{"formula": "La2Y9Sc", "sg": "P4/mmm", "xc": "r2SCAN meta-GGA", "average volume per atom [Å³ per atom]": 33.6}
{"formula": "LaCu2Al", "sg": "P63/mmc", "xc": "r2SCAN meta-GGA", "average volume per atom [Å³ per atom]": 19.9}
{"formula": "TaRh2", "sg": "Cmmm", "xc": "r2SCAN meta-GGA", "average volume per atom [Å³ per atom]": 14.9}
{"formula": "SnAl2Ga2", "sg": "I4/mmm", "xc": "r2SCAN meta-GGA", "average volume per atom [Å³ per atom]": 19.9}
{"formula": "MoTi3", "sg": "Immm", "xc": "r2SCAN meta-GGA", "average volume per atom [Å³ per atom]": 16.6}
{"formula": "InLaSrO4", "sg": "Pca21", "xc": "r2SCAN meta-GGA", "average volume per atom [Å³ per atom]": 15.6}
{"formula": "Ca4Y3S8", "sg": "C2/m", "xc": "r2SCAN meta-GGA", "average volume per atom [Å³ per atom]": 23.4}
{"formula": "LaRhGe2", "sg": "Immm", "xc": "r2SCAN meta-GGA", "average volume per atom [Å³ per atom]": 20.5}